DFT results

Task: estimate the PBEsol+D3(BJ) result for Cd3O4Zn (P-43m, #215) (remark: doubtful: it includes the strain energy of another functional's geometry).
Answer: E_mix (ref. ZnO and CdO, both F-43m) 9.524 meV per atom

Q: What does HSE06 give for Zn3CdO4 (P-43m) (remark: doubtful: it includes the strain energy of another functional's geometry)?
A: The E_mix (ref. ZnO and CdO, both F-43m) is 25.74 meV per atom.